Simulation summary

Calculations on the reaction N-H* + Hf(OtBu)4 → N-Hf(OtBu)3* + tBuOH (Hf(OtBu)4 = tetrakis(tert-butoxo)hafnium) on amorphous Si₃N₄ surface with 4.3 NH₂ nm⁻² and 4.3 NH nm⁻² (A = 2.33 nm² per cell) with optB88-vdW//r2SCAN+rVV10 (remark: not checked against measurements; its edge-sharing tetrahedra may be unusually reactive; one patch of a glass that a learned potential made; the slab has a lower form) yield an E(adsorbed products) − E(separated reactants) of -1.46 eV, an E(separated products) − E(separated reactants) of -0.69 eV and a reaction energy for desorption of the gaseous product of 0.77 eV.
With r2SCAN-D4//ωB97X-D3(BJ), we obtain for the gas-phase dissociative electron attachment e⁻ + VMe3 → VMe2 + CH3⁻ (remark: not checked against measurements) a 0 K thermochemical limit for the reaction of 2.37 eV.